First-principles data

CoIrSnTi (I-4m2, no. 119) by DFT-r2SCAN (remark: doubtful: the average over energy may be far from the value at the Fermi level itself, and can even change the other way) → density of states within about 0.2 eV of the Fermi energy 0.423 states/eV per atom, mean carrier speed at the Fermi energy 2.022 10⁵ m/s